Calculated properties

Nb₆PtGe in Pm3̄ by r2SCAN => net spin moment (with spin-orbit coupling) 0.65 μB per formula unit